Calculations on a gold interstitial defect in BiSbTe₃ in P2/m (an ordered alloy) with r²SCAN+rVV10 yield a Bader charge of the Au atom in charge state +1 of -0.29 e.